Calculated properties

DFT-PBEsol gives the (310) twin boundary in MnP-type NiSi (remark: not checked against measurements) a work of separation of 3.69 J/m². DFT-r2SCAN gives the Σ3 (110) twist grain boundary in CsCl-type IrAl (remark: not checked against measurements) a work of separation of 3.18 J/m². DFT-r2SCAN gives the Σ37 (743)[-111] symmetric tilt grain boundary in bcc W (remark: not checked against measurements; may depend on the cell's size) a work of separation of 5.57 J/m². DFT-PBEsol gives the bcc Mo(110)/C/bcc Mo(110) junction with 12.5 C atoms per nm² (bottom-up layer sequence, 0° between close-packed rows) (remark: the same calculation in r2SCAN missed its lab check; an idealized interface; the parted faces rebuild; a lower structure may exist) a work of separation (at the weakest cut) of 5.38 J/m². RPBE predicts that the O-decorated interface (7.8 O/nm²) between two B20 CoSi(001) crystals (bottom-up layer sequence, 0° between close-packed rows) (remark: the same calculation in r2SCAN missed its lab check; an idealized interface; the parted faces rebuild; a lower structure may exist) has a work of separation (at the weakest cut) of 1.58 J/m². DFT-PBEsol gives the C54 TiSi2(001) / 28.8 O atoms per nm² / C54 TiSi2(001) junction (listed from the bottom up, close-packed rows parallel, with a the shortest axis and c the longest) (remark: the same calculation in r2SCAN missed its lab check; an idealized interface; a lower structure may exist) a work of separation (at the weakest cut) of 0.92 J/m². DFT-r2SCAN gives the Σ31 (7-32)[11-2] symmetric tilt grain boundary in rock-salt TiN (remark: not checked against measurements) a work of separation of 2.60 J/m². DFT-r2SCAN gives the Σ27 (115)[1-10] symmetric tilt grain boundary in CsCl-type RhAl (remark: not checked against measurements) a work of separation of 3.57 J/m². DFT-r2SCAN gives the β-Ga2O3 (-203) twin boundary (remark: not checked against measurements; may depend on the cell's size) a work of separation of 1.74 J/m². DFT-r2SCAN gives the Si-terminated fluorite CoSi2(111) homojunction at an interfacial O coverage of 3.3 atoms nm⁻² (stack given from the bottom upwards, close-packed rows parallel, two leads in alignment) (remark: this method missed its lab check; an idealized interface; a lower structure may exist) a work of separation (at the weakest cut) of 2.77 J/m². RPBE predicts that the fcc Cu(001)/Cl/fcc Cu(001) junction with 7 Cl atoms per nm² (bottom-up layer sequence, 0° between close-packed rows) (remark: the same calculation in r2SCAN missed its lab check; an idealized interface; a small or negative work is unsure) has a work of separation (at the weakest cut) of 0.08 J/m². RPBE predicts that the bcc Nb Σ11[1-10](332) symmetric tilt GB (remark: not checked against measurements) has a work of separation of 3.32 J/m². DFT-PBEsol predicts that the Σ19 (32-50) twin boundary in WC-type MoP (remark: not checked against measurements) has a work of separation of 4.18 J/m². DFT-r2SCAN gives the Σ19 (331)[1-10] symmetric tilt grain boundary in rock-salt TiC (remark: not checked against measurements) a work of separation of 5.37 J/m². DFT-PBEsol predicts that the Sigma 17 (334)[1-10] symmetric tilt CSL boundary in tantalum (BCC) (remark: not checked against measurements; a lower structure may exist; may depend on the cell's size) has a work of separation of 4.62 J/m². DFT-r2SCAN gives the Σ11 (332)[1-10] symmetric tilt grain boundary in diamond-cubic C (remark: not checked against measurements; the work of separation may be too high; may not be converged) a work of separation of 6.45 J/m².